Computed values

Q: What does vdW-DF-cx give for hexagonal Hf3Se2 (P6_3/mmc)?
A: The ρ_calc is 11.62 g/cc, the E_hull (compound itself excluded from the hull) is -2 meV atom⁻¹ and the total density of states (TDOS) at E_F is 0.22 per eV per atom.

Q: What does r2SCAN give for triclinic Ca4RhIn (P-1)?
A: The ρ_calc is 3.52 g/cc, the E_hull (compound itself excluded from the hull) is -4 meV atom⁻¹, the energy of cohesion is 3.12 eV atom⁻¹ and the total density of states (TDOS) at E_F is 0.41 per eV per atom.

Q: What does r2SCAN+U give for monoclinic Nd2MgNiO6 (P2_1/c)?
A: The ρ_calc is 6.95 g/cc and the E_hull (compound itself excluded from the hull) is -5 meV atom⁻¹.

Q: What does optB86b-vdW give for monoclinic Sr3CaN2Cl2 (Cm)?
A: The ρ_calc is 3.85 g/cc and the E_hull (compound itself excluded from the hull) is 12 meV atom⁻¹.

Q: What does r2SCAN give for ZnAs (Pbca)?
A: The ρ_calc is 6.00 g/cc, the E_hull (compound itself excluded from the hull) is 23 meV atom⁻¹ and the energy of cohesion is 2.37 eV atom⁻¹.

Task: estimate the r2SCAN+rVV10 result for tetragonal CuHg2GaTe4 (I-42m).
Answer: ρ_calc 7.08 g/cc, E_hull (compound itself excluded from the hull) 13 meV atom⁻¹ and energy of cohesion 2.56 eV atom⁻¹

Q: What does r2SCAN+rVV10 give for Cu3TaTe4 (P-43m)?
A: The ρ_calc is 7.11 g/cc, the E_hull (compound itself excluded from the hull) is -72 meV atom⁻¹ and the energy of cohesion is 4.11 eV atom⁻¹.

Q: What does r2SCAN give for orthorhombic In2HfO5 (Pnma)?
A: The ρ_calc is 7.91 g/cc, the E_hull (compound itself excluded from the hull) is 109 meV atom⁻¹ and the energy of cohesion is 5.64 eV atom⁻¹.

Task: estimate the r2SCAN result for rhombohedral GaAlSb2 (R3m).
Answer: ρ_calc 4.84 g/cc, E_hull (compound itself excluded from the hull) 2 meV atom⁻¹ and energy of cohesion 3.12 eV atom⁻¹

Experiment gives TiSe2 (P-3m1) a cohesive energy of 4.49 eV per atom (heats of formation). Experiment gives TiSe2 (hexagonal, P-3m1) a density of 5.26 g/cm³.
Q: What does r2SCAN+rVV10 give for cubic TiSe2 (Fd-3m)?
A: The ρ_calc is 5.16 g/cc, the E_hull (compound itself excluded from the hull) is 20 meV atom⁻¹, the energy of cohesion is 4.72 eV atom⁻¹ and the total density of states (TDOS) at E_F is 0.05 per eV per atom.

Measurements on SrCu2O2 (I41/amd) find a density of 5.54 g/cm³ (single crystal, X-ray density, X-ray diffraction).
Task: estimate the r2SCAN result for tetragonal SrCu2O2 (I4_1/amd).
Answer: ρ_calc 5.61 g/cc, E_hull (compound itself excluded from the hull) 29 meV atom⁻¹ and energy of cohesion 4.58 eV atom⁻¹

Q: What does HSE06 give for triclinic La9ErO15 (P1)?
A: The ρ_calc is 6.88 g/cc and the E_hull (compound itself excluded from the hull) is 37 meV atom⁻¹.